First-principles data

Within PBEsol, CaCr$_7$O$_{12}$ (Im-3, cubic) is found to have a formation energy of -2.0 eV/atom.

Within PET-OMat-S (machine-learned potential), ZnMg$_4$Se$_2$Te$_3$ (C2/m, monoclinic) is found to have a formation energy of -0.8 eV/atom.

Within rVV10, WRe$_2$S$_2$Se$_2$Te$_2$ (P3m1, trigonal) is found to have a formation energy of -0.2 eV/atom.

In$_4$GaSb$_2$As$_3$ (Cm, monoclinic) was studied in PBEsol, where its formation energy equals -0.1 eV/atom.

Nb5CN4 (R-3m) was studied in PBEsol, where its formation energy equals -1.1 eV/atom.

Within PBEsol, MnRu$_2$Al$_3$ (P4/mmm, tetragonal) is found to have a formation energy of -0.5 eV/atom.

AgBiTe$_2$ (silver bismuth telluride) (R3m, rhombohedral) was studied in PET-MAD-S 1.6 (machine-learned potential), where its formation energy equals 0.0 eV/atom.

Li$_2$CdGeSe$_2$Te$_2$ (Ama2, orthorhombic) was studied in r2SCAN, where its formation energy equals -0.6 eV/atom.

Within PBEsol, AgCoI$_4$ (C2, monoclinic) is found to have a formation energy of -0.3 eV/atom.

TiTa$_4$Cr$_5$ (P4/mmm, tetragonal) was studied in r2SCAN, where its formation energy equals 0.1 eV/atom.

Within MS-B86bl, PdCoNi$_2$Ge$_2$ (P-6m2, hexagonal) is found to have a formation energy of -0.2 eV/atom.

La$_6$GePb$_2$ (Amm2, orthorhombic) was studied in r2SCAN, where its formation energy equals -0.7 eV/atom.

Within PBEsol, MnFe2Ga (P4/mmm) (remark: not the ground state) is found to have a formation energy of 0.0 eV/atom.

TiZr2N (Immm) was studied in rMS-RPBEl (remark: doubtful: it includes the strain energy of another functional's geometry), where its formation energy equals -0.9 eV/atom.

Within MACE-MPA-0 (machine-learned potential), Al$_5$Te$_6$ (C2/m, monoclinic) is found to have a formation energy of -0.3 eV/atom.

Within PBEsol, TaMoCo$_5$Pt (C2, monoclinic) is found to have a formation energy of -0.2 eV/atom.